{"formula": "Be3In2Te4", "sg": "#115", "xc": "a learned potential, harmonic, on a structure that the potential relaxed and DFT didn't", "lowest zone-center optical phonon frequency (MLIP, imaginary shown as negative) [cm⁻¹]": -16, "highest Γ-point phonon frequency without LO-TO splitting (machine-learning potential) [cm⁻¹]": 542, "lowest vibrational wavenumber among modes that double the unit cell (machine-learned force field, negative when imaginary) [cm⁻¹]": -17, "largest imaginary phonon frequency from a machine-learning potential (given as negative, 0 if none) [cm⁻¹]": -18, "MLIP maximum phonon frequency [cm⁻¹]": 542}